Calculated properties

Within DFT-PBEsol, In₂BSb₃ (P3̄m1) is found to have a bulk modulus B0 of 55 GPa.

Within SevenNet-l3i5 (machine-learned potential), TaWCo₆ (P6̄m2) is found to have a bulk modulus B0 of 290 GPa.

Experiment gives GaAs (F-43m) a bulk modulus of 75.3 GPa (293 K). ZB gallium arsenide was studied in DFT-PBE, where its bulk modulus B0 equals 61 GPa.

Within MACE-MPA-0 (machine-learned potential), pyrochlore Hg₂Ta₂O₇ is found to have a bulk modulus B0 of 151 GPa.

Within PET-MAD-S 1.6 (machine-learned potential), cubic strontium hafnate is found to have a bulk modulus B0 of 167 GPa.

Within PET-OMat-S (machine-learned potential), NaLaPt₁₀ (P6/mmm) is found to have a bulk modulus B0 of 165 GPa.

HfZr₃O₈ (Immm) was studied in PET-OMat-S (machine-learned potential), where its bulk modulus B0 equals 199 GPa.

SrCaRu₂O₆ (Amm2) was studied in MACE-MPA-0 (machine-learned potential), where its bulk modulus B0 equals 151 GPa.

Within AM05, NbMo (Pm3̄m) is found to have a bulk modulus B0 of 234 GPa.

Within SevenNet-l3i5 (machine-learned potential), HfVO₄ (I4₁md) is found to have a bulk modulus B0 of 182 GPa.

Ba2CaTa3O9 (P4/mmm) was studied in MACE-MPA-0 (machine-learned potential), where its bulk modulus B0 equals 170 GPa.

Within SevenNet-0 (machine-learned potential), Cd₇HgSe₈ (Cm) is found to have a bulk modulus B0 of 44 GPa.